Relaxed structures from a DFT study of interstitial H in amorphous In-Ti oxide (In:Ti = 5:1)

They can include metastable forms and reference structures, such as a clean host or a free molecule. Learned potentials proposed many of the starting structures, and made any amorphous part.

A periodic cell (HIn50O95Ti10, charge +1), relaxed in HSE06:
156
Lattice="12.6806 0 0 0 12.6806 0 0 0 12.6806" pbc="T T T"
O 9.414 2.166 0.006
In 0.116 3.157 0.141
O 9.064 9.412 0.093
O 3.297 0.289 0.318
In 4.825 11.23 0.446
In 5.221 1.605 0.456
O 2.199 3.108 0.581
In 11.046 8.586 0.601
Ti 12.154 12.175 0.846
Ti 3.747 8.018 0.852
O 8.331 12.295 0.927
O 0.113 6.952 1.133
O 12.624 1.327 1.16
In 7.484 4.318 1.236
O 7.139 2.267 1.32
O 5.404 5.034 1.284
O 2.921 6.372 1.308
Ti 8.72 1.323 1.435
In 10.977 5.799 1.483
O 4.641 9.492 1.595
O 1.07 11.839 1.689
O 5.617 12.607 1.74
O 7.317 7.527 1.757
O 11.626 10.279 1.778
In 2.11 1.156 1.877
O 12.001 3.98 1.852
O 10.666 0.053 2.044
H 7.883 10.88 2.021
In 3.543 4.332 2.056
O 9.299 4.782 2.067
O 4.17 2.301 2.176
O 2.326 8.741 2.44
O 10.418 7.609 2.455
In 6.066 6.375 2.926
In 1.404 6.918 2.935
In 0.835 10.198 2.931
O 8.073 10.403 2.859
O 1.797 4.764 3.102
In 11.496 1.642 3.187
O 9.316 1.941 3.151
In 10.287 10.969 3.232
In 8.573 8.079 3.259
O 7.038 4.611 3.436
In 5.043 0.754 3.514
O 0.862 2.292 3.465
Ti 0.131 4.189 3.57
O 4.413 7.282 3.582
O 12.287 5.93 3.749
In 3.967 9.391 3.672
O 2.953 0.691 3.896
O 5.19 11.053 3.976
In 9.197 4.331 4.089
O 12.248 11.603 4.079
O 0.221 8.652 4.222
Ti 6.915 11.194 4.241
O 7.144 0.263 4.251
O 4.045 4.19 4.334
O 11.17 3.515 4.436
O 9.858 9.189 4.473
O 7.151 7.374 4.642
In 11.225 7.51 4.633
O 2.278 10.513 4.557
In 2.607 2.738 4.791
In 6.026 3.676 5.023
O 9.613 11.856 5.034
O 9.595 6.149 5.104
O 2.02 6.882 5.114
In 8.849 1.168 5.179
O 5.243 1.782 5.348
O 11.272 1.153 5.479
O 8.106 3.186 5.516
O 0.845 3.883 5.64
In 4.099 6.645 5.575
Ti 11.786 12.022 5.701
In 2.617 12.27 5.672
O 3.931 8.796 5.837
In 1.672 8.876 5.768
O 7.101 10.369 5.822
O 5.767 5.46 6.179
In 9.212 10.056 6.274
Ti 7.386 6.878 6.432
O 2.646 1.597 6.52
In 11.825 2.872 6.495
In 1.064 5.713 6.543
O 11.293 10.511 6.599
O 0.747 12.059 6.628
O 11.93 6.927 6.65
O 4.346 11.743 6.723
In 5.337 9.898 6.982
O 8.848 8.017 7.093
In 10.082 6.03 7.228
In 5.216 0.898 7.271
O 8.87 1.305 7.252
O 3.191 5.785 7.31
O 6.132 7.808 7.306
O 8.053 5.438 7.487
O 10.528 4.001 7.654
O 1.07 8.891 7.713
In 8.284 3.285 7.764
O 6.072 2.978 7.895
In 4.947 4.7 8.065
In 0.09 10.669 8.131
O 8.895 10.615 8.207
O 0.132 2.504 8.41
In 2.308 2.155 8.462
O 0.561 5.584 8.592
O 6.637 0.206 8.749
In 8.794 12.603 8.802
In 12.38 7.608 8.885
O 4.121 1.252 9.012
O 5.833 9.895 8.999
In 9.303 8.828 9.129
O 3.125 3.952 9.188
O 10.339 6.907 9.212
O 3.76 7.956 9.335
O 11.69 11.966 9.294
In 2.637 6.155 9.387
In 5.839 7.845 9.436
O 11.396 9.413 9.507
In 12.045 4.21 9.682
O 5.618 5.786 9.679
O 10.032 1.278 9.848
In 12.247 1.059 10.019
In 5.919 1.988 9.984
O 7.908 2.814 9.96
O 1.297 10.785 10.011
O 1.221 7.5 10.33
In 6.094 11.448 10.316
O 10.056 4.378 10.435
In 2.643 9.26 10.409
O 1.734 1.586 10.464
O 7.841 7.897 10.454
O 8.314 11.578 10.608
Ti 9.511 2.634 10.885
Ti 12.056 10.711 10.918
In 9.086 6.131 10.956
O 3.907 10.938 11.146
O 11.665 2.63 11.171
In 2.387 12.404 11.21
In 2.805 3.488 11.271
O 0.671 4.665 11.395
O 3.215 5.586 11.379
O 5.836 0.513 11.468
O 4.934 3.189 11.596
In 5.357 5.434 11.774
O 0.272 12.306 11.788
O 12.437 9.417 11.984
O 7.487 5.317 12.082
O 10.693 11.466 12.105
In 1.409 6.548 12.245
O 6.602 10.433 12.217
Ti 8.838 11.18 12.249
O 10.418 6.764 12.383
O 5.23 7.544 12.354
O 2.587 8.538 12.363
In 7.132 8.452 12.581

A periodic cell (HIn50O95Ti10, charge +1), relaxed in r2SCAN:
156
Lattice="12.6806 0 0 0 12.6806 0 0 0 12.6806" pbc="T T T"
O 9.413 2.313 0.086
O 9.089 9.372 0.078
In 0.113 3.169 0.152
O 3.317 0.324 0.29
H 9.228 6.78 0.446
In 4.858 11.245 0.425
In 5.222 1.628 0.476
O 2.204 3.143 0.6
In 11.061 8.611 0.653
Ti 12.153 12.175 0.845
O 8.328 12.412 0.834
Ti 3.74 8.026 0.852
O 0.018 6.978 1.038
O 12.649 1.322 1.163
In 7.524 4.309 1.22
O 5.409 5.031 1.274
O 2.84 6.365 1.272
O 7.114 2.281 1.372
Ti 8.727 1.36 1.472
O 4.696 9.482 1.564
In 11.083 5.764 1.7
O 7.461 7.394 1.671
O 1.105 11.834 1.675
O 5.629 12.623 1.718
O 11.634 10.318 1.781
In 2.133 1.144 1.884
O 12.005 3.862 1.937
O 10.624 0.098 2.031
In 3.535 4.356 2.029
O 9.325 4.813 2.084
O 4.146 2.316 2.24
O 10.398 7.639 2.449
O 2.345 8.757 2.406
In 6.134 6.369 2.898
In 1.393 6.946 2.933
In 0.839 10.215 2.949
O 8.127 10.304 2.92
O 1.82 4.794 3.135
In 11.504 1.679 3.165
O 9.344 2.03 3.211
In 8.545 8.226 3.247
In 10.194 10.988 3.182
O 7.068 4.577 3.425
In 5.08 0.684 3.534
O 0.913 2.283 3.485
O 4.417 7.251 3.46
Ti 0.212 4.121 3.661
O 12.263 5.932 3.657
In 4.008 9.387 3.651
O 2.968 0.657 3.914
O 5.209 11.055 3.938
O 12.246 11.61 4.045
In 9.206 4.3 4.106
Ti 6.994 11.162 4.114
O 7.209 0.276 4.175
O 0.265 8.602 4.193
O 4.072 4.292 4.401
O 11.21 3.586 4.53
O 9.958 9.168 4.514
O 7.164 7.372 4.617
O 2.294 10.49 4.565
In 11.229 7.494 4.657
In 2.742 2.696 4.81
In 6.063 3.658 5.018
O 2.031 6.838 5.092
O 9.656 11.865 5.059
In 8.863 1.163 5.2
O 9.583 6.113 5.163
O 5.213 1.79 5.331
O 11.283 1.17 5.426
In 4.116 6.519 5.454
O 8.109 3.184 5.578
O 0.921 3.828 5.661
O 7.14 10.353 5.749
Ti 11.768 12.017 5.671
In 2.612 12.24 5.687
O 3.985 8.721 5.775
In 1.729 8.835 5.771
O 5.849 5.452 6.183
In 9.224 10.041 6.254
Ti 7.431 6.854 6.416
In 11.838 2.838 6.523
O 2.769 1.569 6.567
In 1.113 5.675 6.558
O 11.326 10.486 6.594
O 0.739 12.114 6.638
O 11.975 6.911 6.661
O 4.353 11.709 6.721
In 5.396 9.877 6.904
O 8.903 7.99 7.109
In 5.157 0.889 7.287
O 8.988 1.328 7.286
O 3.235 5.77 7.282
In 10.111 6.015 7.257
O 6.195 7.813 7.289
O 8.085 5.429 7.611
O 10.618 4.011 7.748
O 1.127 8.903 7.723
In 8.283 3.273 7.807
O 6.043 2.93 7.909
In 4.979 4.7 8.055
In 0.107 10.689 8.119
O 8.871 10.616 8.178
O 0.147 2.449 8.417
In 2.307 2.127 8.491
O 0.605 5.566 8.601
O 6.662 0.231 8.732
In 8.838 12.591 8.81
In 12.408 7.615 8.851
O 5.842 9.905 8.954
O 4.084 1.15 9.103
In 9.315 8.854 9.131
O 3.155 3.932 9.182
O 10.359 6.9 9.259
O 3.774 7.95 9.302
O 11.634 11.956 9.289
In 2.66 6.146 9.364
In 5.85 7.859 9.411
O 11.408 9.412 9.465
In 12.039 4.196 9.657
O 5.665 5.782 9.674
O 10.009 1.254 9.94
In 5.918 1.977 10
O 7.901 2.86 9.982
O 1.304 10.815 9.992
In 12.225 1.036 10.057
O 1.242 7.518 10.305
In 6.1 11.457 10.274
O 7.825 7.903 10.429
In 2.657 9.275 10.367
O 1.706 1.628 10.517
O 10.071 4.392 10.472
O 8.337 11.525 10.587
In 8.922 6.057 10.74
Ti 9.504 2.655 10.942
Ti 12.02 10.71 10.917
O 3.939 10.933 11.121
O 11.655 2.637 11.184
In 2.428 12.425 11.165
In 2.801 3.479 11.273
O 0.639 4.691 11.402
O 3.219 5.583 11.361
O 5.871 0.5 11.489
O 4.934 3.186 11.607
In 5.349 5.427 11.769
O 0.279 12.292 11.781
O 12.391 9.34 11.936
O 7.47 5.28 12.047
O 10.691 11.454 12.117
In 1.416 6.567 12.213
O 6.636 10.447 12.192
O 5.225 7.538 12.346
O 2.589 8.564 12.343
Ti 8.785 11.165 12.273
O 10.012 6.698 12.549
In 7.11 8.475 12.598

A periodic cell (HIn50O95Ti10, charge +1), relaxed in HSE06:
156
Lattice="12.6806 0 0 0 12.6806 0 0 0 12.6806" pbc="T T T"
O 9.432 2.258 0.029
In 0.118 3.156 0.144
O 9.074 9.384 0.066
O 3.301 0.301 0.31
In 4.852 11.246 0.435
In 5.224 1.625 0.462
H 9.223 6.78 0.452
O 2.205 3.132 0.577
In 11.043 8.621 0.663
O 8.352 12.409 0.844
Ti 3.728 8.027 0.858
Ti 12.16 12.172 0.87
O 0.017 6.967 1.038
O 12.662 1.32 1.165
In 7.51 4.324 1.224
O 7.138 2.293 1.317
O 5.408 5.042 1.284
O 2.854 6.372 1.291
Ti 8.732 1.366 1.437
O 4.652 9.492 1.561
In 11.078 5.774 1.705
O 7.443 7.436 1.699
O 1.083 11.836 1.71
O 5.616 12.636 1.713
O 11.633 10.311 1.794
In 2.135 1.149 1.883
O 12.025 3.89 1.909
O 10.665 0.085 2.048
In 3.545 4.346 2.043
O 9.325 4.801 2.076
O 4.153 2.31 2.204
O 10.388 7.641 2.449
O 2.34 8.745 2.427
In 6.135 6.381 2.909
In 1.398 6.939 2.941
In 0.834 10.205 2.963
O 8.146 10.305 2.957
O 1.814 4.792 3.121
In 11.499 1.678 3.176
O 9.336 1.997 3.179
In 10.208 10.987 3.204
In 8.554 8.231 3.268
O 7.061 4.592 3.424
In 5.078 0.694 3.528
O 0.908 2.298 3.48
O 4.452 7.272 3.524
Ti 0.208 4.131 3.631
O 12.266 5.933 3.654
In 3.999 9.393 3.656
O 2.978 0.671 3.91
O 5.227 11.035 3.918
In 9.206 4.306 4.097
Ti 6.993 11.156 4.121
O 12.238 11.568 4.081
O 7.196 0.257 4.174
O 0.27 8.594 4.204
O 4.063 4.236 4.367
O 11.207 3.557 4.478
O 9.966 9.162 4.539
O 7.198 7.354 4.633
O 2.296 10.495 4.566
In 11.238 7.489 4.665
In 2.706 2.703 4.802
In 6.05 3.672 5.012
O 2.048 6.852 5.112
O 9.662 11.877 5.059
In 8.842 1.159 5.175
O 9.623 6.096 5.153
O 5.249 1.784 5.335
O 11.316 1.168 5.443
O 8.108 3.183 5.541
In 4.131 6.59 5.517
O 0.891 3.869 5.643
Ti 11.773 12.019 5.686
In 2.615 12.253 5.683
In 1.724 8.848 5.77
O 3.977 8.762 5.803
O 7.138 10.37 5.76
O 5.819 5.454 6.18
In 9.221 10.057 6.263
Ti 7.434 6.864 6.427
O 2.699 1.583 6.537
In 11.85 2.855 6.505
In 1.116 5.691 6.563
O 11.297 10.535 6.636
O 0.75 12.07 6.634
O 11.97 6.902 6.664
O 4.365 11.738 6.699
In 5.398 9.908 6.914
O 8.887 7.991 7.104
In 10.115 6.005 7.247
In 5.208 0.895 7.269
O 8.92 1.309 7.255
O 3.235 5.779 7.304
O 6.186 7.814 7.281
O 8.088 5.427 7.561
O 10.601 3.996 7.712
O 1.098 8.896 7.705
In 8.285 3.269 7.774
O 6.074 2.964 7.905
In 4.977 4.702 8.065
In 0.107 10.677 8.131
O 8.87 10.609 8.196
O 0.158 2.472 8.409
In 2.324 2.135 8.476
O 0.596 5.571 8.598
O 6.658 0.221 8.738
In 8.815 12.594 8.803
In 12.406 7.611 8.863
O 4.131 1.229 9.028
O 5.823 9.91 8.96
In 9.319 8.835 9.12
O 3.137 3.94 9.191
O 10.353 6.891 9.246
O 3.773 7.944 9.338
O 11.682 11.945 9.322
In 2.657 6.145 9.382
In 5.847 7.861 9.394
O 11.401 9.402 9.468
In 12.054 4.193 9.659
O 5.645 5.794 9.677
O 10.033 1.266 9.874
In 12.251 1.042 10.025
In 5.932 1.983 9.989
O 7.923 2.839 9.967
O 1.294 10.773 10.018
O 1.237 7.497 10.314
In 6.1 11.456 10.287
O 7.828 7.891 10.415
In 2.657 9.26 10.396
O 1.732 1.569 10.477
O 10.081 4.385 10.467
O 8.329 11.568 10.611
In 8.937 6.053 10.758
Ti 9.527 2.636 10.902
Ti 12.022 10.701 10.929
O 3.917 10.931 11.143
O 11.678 2.623 11.165
In 2.386 12.385 11.219
In 2.814 3.473 11.27
O 0.642 4.678 11.402
O 3.217 5.575 11.372
O 5.835 0.508 11.467
O 4.938 3.188 11.598
In 5.345 5.44 11.775
O 0.275 12.258 11.811
O 12.351 9.328 11.934
O 7.466 5.295 12.054
O 10.687 11.446 12.119
In 1.414 6.546 12.224
O 6.618 10.449 12.191
Ti 8.801 11.177 12.272
O 5.224 7.539 12.382
O 2.578 8.541 12.355
O 10.004 6.706 12.559
In 7.102 8.486 12.606

A periodic cell (HIn50O95Ti10, charge +1), relaxed in r2SCAN:
156
Lattice="12.6806 0 0 0 12.6806 0 0 0 12.6806" pbc="T T T"
O 9.399 2.339 0.07
In 0.135 3.133 0.138
O 3.31 0.333 0.284
In 4.86 11.251 0.434
In 5.215 1.639 0.484
In 11.099 8.606 0.461
O 2.215 3.15 0.611
Ti 12.163 12.149 0.812
O 8.336 12.409 0.828
Ti 3.754 8.026 0.88
O 0.082 7.065 1.12
O 12.675 1.306 1.173
In 7.546 4.311 1.224
O 5.406 5.009 1.28
O 2.861 6.364 1.29
Ti 8.727 1.366 1.449
O 7.114 2.284 1.373
In 11.104 5.743 1.485
O 4.687 9.501 1.588
O 1.094 11.791 1.641
H 9.306 7.26 1.65
O 5.623 12.632 1.735
O 7.393 7.499 1.785
O 11.6 10.234 1.758
In 2.127 1.14 1.878
O 11.999 3.862 1.899
O 10.651 0.076 1.993
In 3.508 4.362 2.048
O 9.342 4.86 2.076
O 4.138 2.318 2.243
O 10.042 7.615 2.194
O 2.34 8.759 2.429
In 6.086 6.34 2.895
In 1.365 6.958 2.945
In 0.807 10.182 2.926
O 8.101 10.362 2.94
O 1.769 4.827 3.143
In 10.187 10.978 3.135
In 11.516 1.654 3.151
O 9.36 2.008 3.183
O 7.074 4.58 3.425
In 8.373 8.324 3.438
In 5.051 0.712 3.538
O 0.885 2.318 3.485
O 4.393 7.261 3.473
Ti 0.145 4.163 3.629
O 12.129 5.963 3.57
In 3.992 9.405 3.665
O 2.933 0.666 3.91
O 5.186 11.085 3.969
O 12.231 11.605 4.01
In 9.212 4.338 4.096
Ti 6.968 11.209 4.145
O 7.183 0.312 4.227
O 0.219 8.583 4.199
O 4.047 4.292 4.375
O 11.186 3.587 4.529
O 9.979 9.118 4.48
O 2.259 10.487 4.565
O 7.051 7.333 4.683
In 2.69 2.713 4.814
In 11.232 7.447 4.763
In 6.053 3.657 5.013
O 9.65 11.844 5.029
O 1.995 6.836 5.11
In 8.881 1.175 5.186
O 9.551 6.137 5.188
O 5.176 1.805 5.34
O 11.272 1.162 5.418
In 4.096 6.534 5.464
O 8.11 3.193 5.561
Ti 11.761 12.005 5.642
O 0.89 3.851 5.661
O 7.141 10.309 5.737
In 2.607 12.239 5.681
O 3.966 8.732 5.786
In 1.706 8.836 5.774
O 5.8 5.429 6.195
In 9.241 10.041 6.25
In 11.819 2.845 6.518
Ti 7.386 6.839 6.474
O 2.748 1.575 6.572
In 1.12 5.665 6.608
O 11.338 10.46 6.563
O 0.724 12.111 6.607
O 11.958 6.87 6.7
O 4.341 11.703 6.729
In 5.387 9.865 6.927
O 8.867 8.003 7.114
In 5.127 0.893 7.296
O 8.966 1.322 7.271
O 3.219 5.802 7.304
In 10.068 6.006 7.304
O 6.144 7.788 7.339
O 8.037 5.412 7.597
O 10.571 3.996 7.731
O 1.091 8.891 7.723
In 8.269 3.264 7.804
O 6.016 2.919 7.919
In 4.962 4.699 8.068
In 0.11 10.698 8.104
O 8.899 10.633 8.169
O 0.134 2.482 8.414
In 2.291 2.152 8.495
O 0.606 5.581 8.648
O 6.635 0.231 8.734
In 8.816 12.605 8.804
In 12.392 7.623 8.895
O 5.89 9.905 8.96
O 4.041 1.127 9.127
In 9.287 8.866 9.145
O 3.155 3.946 9.183
O 10.356 6.928 9.246
O 11.649 11.987 9.248
O 3.77 8.006 9.332
In 2.681 6.19 9.393
In 5.846 7.867 9.467
O 11.396 9.434 9.506
In 12.028 4.226 9.693
O 5.603 5.794 9.692
O 10.002 1.269 9.923
O 1.336 10.883 9.947
In 12.211 1.069 10.038
In 5.894 1.972 10.004
O 7.872 2.836 9.976
O 1.238 7.543 10.335
In 6.083 11.459 10.285
O 10.026 4.398 10.417
In 2.627 9.31 10.405
O 1.695 1.687 10.531
O 7.835 7.904 10.454
O 8.32 11.546 10.577
Ti 9.479 2.675 10.919
In 9.085 6.158 10.949
Ti 12.025 10.766 10.889
O 3.946 10.95 11.129
In 2.458 12.478 11.121
O 11.641 2.66 11.183
In 2.804 3.511 11.281
O 0.642 4.705 11.44
O 3.221 5.605 11.38
O 5.86 0.502 11.501
O 4.937 3.195 11.609
O 0.264 12.361 11.746
In 5.368 5.432 11.785
O 12.554 9.48 11.946
O 7.501 5.345 12.095
O 10.685 11.442 12.096
In 1.416 6.584 12.245
O 6.643 10.444 12.206
Ti 8.764 11.162 12.254
O 10.475 6.714 12.368
O 5.245 7.539 12.374
O 2.616 8.565 12.364
In 7.135 8.458 12.619
O 9.095 9.361 12.679

A periodic cell (HIn50O95Ti10, charge +1), relaxed in HSE06:
156
Lattice="12.6806 0 0 0 12.6806 0 0 0 12.6806" pbc="T T T"
O 9.42 2.285 0.013
In 0.146 3.117 0.144
O 3.293 0.306 0.315
In 4.855 11.251 0.446
In 5.218 1.635 0.467
In 11.073 8.607 0.467
O 2.222 3.136 0.59
Ti 12.164 12.138 0.838
O 8.36 12.407 0.837
Ti 3.74 8.028 0.886
O 0.082 7.038 1.12
O 0.015 1.299 1.186
In 7.526 4.33 1.232
O 7.136 2.299 1.317
O 5.405 5.026 1.29
O 2.879 6.37 1.311
Ti 8.728 1.374 1.411
In 11.088 5.747 1.483
H 9.282 7.267 1.646
O 4.646 9.508 1.586
O 1.069 11.775 1.66
O 5.614 12.646 1.727
O 7.381 7.531 1.8
O 11.59 10.213 1.774
In 2.131 1.143 1.883
O 12.014 3.892 1.873
O 10.7 0.053 2.01
In 3.517 4.354 2.063
O 9.338 4.836 2.072
O 4.151 2.314 2.207
O 10.021 7.607 2.188
O 2.332 8.744 2.449
In 6.086 6.362 2.903
In 0.8 10.167 2.938
In 1.362 6.95 2.952
O 8.117 10.363 2.977
O 9.354 1.958 3.147
O 1.756 4.826 3.128
In 11.512 1.654 3.162
In 10.199 10.975 3.157
O 7.061 4.604 3.426
In 8.384 8.331 3.447
In 5.048 0.728 3.529
O 0.876 2.336 3.485
O 4.427 7.286 3.538
Ti 0.133 4.179 3.606
O 12.127 5.964 3.578
In 3.98 9.412 3.669
O 2.942 0.679 3.898
O 5.2 11.066 3.945
O 12.225 11.562 4.044
In 9.208 4.353 4.096
O 7.167 0.295 4.229
O 0.224 8.574 4.214
Ti 6.963 11.205 4.152
O 4.034 4.233 4.339
O 11.176 3.552 4.472
O 9.982 9.109 4.506
O 2.262 10.494 4.565
O 7.092 7.327 4.696
In 2.645 2.726 4.801
In 11.24 7.446 4.784
In 6.035 3.676 5.009
O 9.659 11.853 5.031
O 2.014 6.854 5.132
In 8.864 1.17 5.159
O 9.586 6.124 5.191
O 5.205 1.803 5.343
O 11.306 1.156 5.435
O 8.107 3.189 5.517
In 4.112 6.614 5.531
O 0.846 3.901 5.643
Ti 11.766 12.002 5.655
In 2.609 12.258 5.676
O 3.959 8.778 5.816
In 1.702 8.854 5.773
O 7.137 10.336 5.753
O 5.77 5.439 6.19
In 9.233 10.059 6.261
O 2.644 1.594 6.529
In 11.825 2.86 6.501
Ti 7.395 6.858 6.481
In 1.126 5.685 6.615
O 11.308 10.5 6.602
O 0.735 12.059 6.601
O 11.953 6.861 6.71
O 4.357 11.741 6.702
In 5.387 9.903 6.936
O 8.856 8.009 7.11
O 8.898 1.296 7.236
In 5.208 0.899 7.269
O 3.219 5.811 7.327
In 10.073 5.991 7.303
O 6.142 7.8 7.329
O 8.036 5.423 7.557
O 10.519 3.966 7.67
O 1.064 8.884 7.708
In 8.284 3.263 7.763
O 6.068 2.964 7.904
In 4.969 4.704 8.077
In 0.109 10.683 8.116
O 8.894 10.623 8.192
O 0.144 2.514 8.413
In 2.317 2.16 8.473
O 0.593 5.584 8.647
O 6.644 0.222 8.74
In 8.805 12.607 8.798
In 12.391 7.619 8.91
O 4.115 1.233 9.019
O 5.85 9.917 8.969
In 9.293 8.847 9.136
O 3.14 3.958 9.191
O 10.352 6.92 9.236
O 11.694 11.976 9.276
In 2.681 6.183 9.412
In 5.846 7.871 9.445
O 3.77 7.992 9.37
O 11.39 9.424 9.512
In 12.068 4.219 9.719
O 5.592 5.807 9.696
O 10.034 1.283 9.859
In 12.243 1.071 10.01
In 5.918 1.986 9.987
O 7.905 2.821 9.964
O 1.319 10.83 9.981
O 1.236 7.519 10.345
In 6.085 11.463 10.298
O 10.061 4.39 10.417
O 7.835 7.896 10.441
In 2.632 9.291 10.43
O 1.739 1.618 10.483
O 8.314 11.592 10.602
Ti 9.511 2.657 10.879
Ti 12.025 10.751 10.899
In 9.089 6.142 10.952
O 11.677 2.636 11.176
O 3.916 10.951 11.157
In 2.39 12.421 11.205
In 2.823 3.497 11.276
O 0.655 4.689 11.449
O 3.222 5.591 11.392
O 5.821 0.516 11.472
O 4.946 3.199 11.599
In 5.365 5.445 11.792
O 0.253 12.337 11.77
O 12.517 9.466 11.95
O 7.498 5.35 12.098
O 10.682 11.432 12.099
O 6.625 10.449 12.204
In 1.421 6.562 12.258
Ti 8.78 11.175 12.253
O 10.451 6.719 12.38
O 5.241 7.54 12.409
O 2.604 8.542 12.375
In 7.122 8.472 12.623
O 9.074 9.375 12.671

A periodic cell (HIn50O95Ti10, charge -1), relaxed in r2SCAN:
156
Lattice="12.6806 0 0 0 12.6806 0 0 0 12.6806" pbc="T T T"
O 9.419 2.315 0.07
In 0.097 3.168 0.139
O 9.062 9.38 0.086
O 3.293 0.346 0.253
In 4.841 11.277 0.376
In 5.234 1.638 0.467
O 2.184 3.141 0.605
In 11.045 8.617 0.62
Ti 3.716 8.048 0.839
Ti 12.139 12.181 0.831
O 8.31 12.445 0.799
O 12.615 1.332 1.155
In 7.5 4.352 1.236
O 0.094 7.029 1.16
O 5.398 5.038 1.274
O 2.86 6.366 1.268
O 7.122 2.302 1.359
Ti 8.73 1.373 1.472
In 10.957 5.851 1.519
O 4.65 9.527 1.486
O 7.363 7.397 1.711
O 1.098 11.842 1.651
O 5.6 12.621 1.699
O 12.011 4.031 1.837
O 11.622 10.32 1.78
In 2.116 1.166 1.863
O 10.608 0.098 2.02
In 3.539 4.37 2.072
O 9.32 4.764 2.081
O 4.164 2.325 2.194
O 2.412 8.754 2.444
O 10.348 7.652 2.469
In 0.861 10.208 2.921
O 8.147 10.358 2.886
In 6.098 6.362 2.968
In 1.423 6.946 2.957
O 9.332 1.992 3.23
O 1.816 4.771 3.165
In 8.464 8.287 3.223
In 10.165 10.998 3.181
In 11.5 1.576 3.27
O 0.837 2.302 3.448
O 7.04 4.553 3.438
In 5.076 0.743 3.519
O 4.33 7.123 3.519
Ti 0.107 4.187 3.553
O 12.272 5.944 3.741
H 6.083 9.23 3.683
In 4.161 9.396 3.653
O 2.928 0.754 3.909
O 7.239 0.142 4.035
O 12.255 11.653 4.012
In 9.195 4.293 4.105
Ti 6.804 11.04 4.063
O 4.971 11.342 4.103
O 0.243 8.626 4.184
O 4.054 4.181 4.413
O 11.194 3.539 4.479
O 9.903 9.175 4.524
O 2.296 10.49 4.534
In 11.189 7.512 4.624
O 7.229 7.246 4.655
In 2.579 2.739 4.803
In 6.034 3.641 5.046
O 2.012 6.863 5.121
O 9.725 11.895 5.091
In 8.724 1.105 5.173
O 9.637 6.064 5.186
O 5.414 1.69 5.369
O 11.357 1.158 5.484
In 4.099 6.577 5.54
O 8.1 3.174 5.574
In 2.683 12.225 5.63
O 0.876 3.843 5.689
Ti 11.799 12.004 5.665
O 3.952 8.747 5.809
In 1.71 8.874 5.754
O 7.1 10.42 5.76
O 5.794 5.426 6.209
In 9.206 10.082 6.243
In 11.819 2.864 6.518
In 1.058 5.704 6.546
Ti 7.415 6.836 6.45
O 2.844 1.594 6.559
O 11.351 10.466 6.586
O 0.795 12.088 6.609
O 11.948 6.952 6.672
In 5.374 9.872 6.933
O 4.266 11.671 6.882
O 8.856 8.005 7.114
In 5.121 0.87 7.304
O 8.93 1.306 7.256
O 3.19 5.777 7.31
In 10.097 6.02 7.268
O 6.136 7.79 7.298
O 8.065 5.403 7.578
O 10.589 4.004 7.748
O 1.126 8.906 7.727
In 8.263 3.262 7.801
O 6.012 2.924 7.934
In 4.935 4.688 8.069
In 0.128 10.707 8.112
O 8.883 10.628 8.173
O 0.139 2.467 8.413
In 2.291 2.134 8.474
O 0.577 5.579 8.602
O 6.641 0.222 8.738
In 8.83 12.602 8.807
In 12.385 7.634 8.852
O 5.896 9.878 8.966
O 4.048 1.141 9.138
In 9.293 8.852 9.127
O 3.133 3.931 9.188
O 10.357 6.916 9.234
O 3.763 7.964 9.312
O 11.642 11.981 9.253
In 2.632 6.161 9.382
In 5.847 7.841 9.442
O 11.39 9.431 9.498
In 12.014 4.221 9.667
O 5.618 5.774 9.681
O 10.007 1.282 9.907
In 12.212 1.057 10.043
In 5.895 1.973 9.999
O 7.878 2.826 9.975
O 1.31 10.845 9.978
O 1.213 7.527 10.319
In 6.102 11.447 10.267
O 10.028 4.405 10.448
In 2.631 9.284 10.365
O 1.684 1.659 10.509
O 7.839 7.909 10.45
O 8.333 11.538 10.577
Ti 9.484 2.676 10.931
Ti 12.001 10.731 10.917
In 9.084 6.17 10.963
O 3.934 10.945 11.082
In 2.429 12.455 11.117
O 11.637 2.658 11.171
In 2.786 3.497 11.283
O 0.645 4.694 11.395
O 3.201 5.597 11.368
O 5.859 0.492 11.486
O 4.927 3.194 11.598
In 5.348 5.441 11.779
O 0.251 12.333 11.757
O 12.455 9.435 11.978
O 7.487 5.308 12.059
O 10.665 11.457 12.111
In 1.37 6.578 12.248
O 6.641 10.442 12.182
O 5.216 7.558 12.3
O 2.556 8.575 12.337
Ti 8.748 11.165 12.274
O 10.454 6.776 12.371
In 7.114 8.452 12.616
